Calculated properties

hcp Ru (10-13)[1-210] symmetric tilt grain boundary containing Ta, solute concentration at the boundary of 1 atom/0.67 nm²; r2SCAN (remark: this method missed its lab check); solute segregation energy to the lowest-energy site from a substitutional site in bulk Ru (negative if bound) -0.58 eV
Al at the Ru(0001)/TiN(111) coincidence interface with N-terminated TiN, substituting on the most open Ru site, one solute atom per 1.01 nm², matched at 16:13 surface cells, rotated by 13.9°, TiN strained by 0.3% and 0.3%; r2SCAN (remark: not checked against measurements; an idealized interface, with no sites tried inside the TiN); energy change on moving the solute from a substitutional site in bulk Ru to the segregation site -0.26 eV
zinc at the coincidence interface joining Ru(0001) to β-Si3N4(0001), substituting on the most open Ru site, one solute atom per 1.58 nm², matched at 25:3 surface cells, rotated by 30°, Si3N4 strained by 2.6% and 2.6%; r2SCAN (remark: not checked against measurements; an idealized interface, with no sites tried inside the Si3N4); energy change on moving the solute from a substitutional site in bulk Ru to the segregation site -1.09 eV
Ru(0001)/bcc Ta(110) CSL heterointerface containing Al, one solute atom per 0.76 nm², with Ta strained 0.2% and -1.8% to fit a 6:5 surface-cell match at 19.5° rotation; r2SCAN (remark: not checked against measurements; an idealized interface, with no sites tried inside the Ta); solute segregation energy to the lowest-energy site from a substitutional site in bulk Ru (negative if bound) -0.29 eV